Calculated properties

Crystal, Symmetry, System, Theory, Remark, Result
4H-SiC, -, O at an interstitial site neighboring Si on the C site, DFT-r2SCAN, -, binding energy (positive if they attract) (Si_C(+1) + O_i(+1) → Si_C–O_i(+2)) 2.48 eV; binding energy (positive if they attract) (Si_C(0) + O_i(0) → Si_C–O_i(0)) 0.71 eV; binding energy (positive if they attract) (Si_C(0) + O_i(-2) → Si_C–O_i(-2)) 0.07 eV
Ti5S8, C2/m, -, DFT-r2SCAN, -, volume 18.1 Å³/atom
Ni2Si(P2O7)2, C2/c, "(001) surface, ending in O over O and P, from the bulk band edges", DFT-HSE06, -, ionization energy 10.43 eV
CuMgInTe3, Cm, "Sn on In's site, in the growth that favours it most", r²SCAN+rVV10 with HSE06 band edges, -, formation energy with Fermi level at valence band top (charge +1) -0.04 eV; formation energy with Fermi level at valence band top (charge 0) 0.79 eV; formation energy with Fermi level at valence band top (charge -1) 1.88 eV
Mg3TeO6, No. 148, "Sb atom occupying a Te lattice site, site at 0 0 0, multiplicity 3, Wyckoff letter a", r²SCAN with HSE06 band edges, further charges may be stable, emission width at 300 K (electron capture at charge 0) 0.76 eV
YMoB4, Pbam, "Si on B's site, site 4h at 0.21 0.81 0.5", r²SCAN with HSE06 band edges, -, transition level above valence band (+1/0) 0.52 eV; transition level below conduction band (+1/0) 0.01 eV
Al2BeSiN4, No. 121, "Al on the Be site, in the growth environment that most promotes this defect", r²SCAN with HSE06 band edges, -, formation energy with Fermi level at valence band top (charge +1) -3.46 eV; formation energy with Fermi level at valence band top (charge 0) 1.16 eV
Ba2Mg0.75Zn0.25TeO6, No. 225, statistically disordered mixed crystal, DFT-HSE06, -, calculated band gap 3.53 eV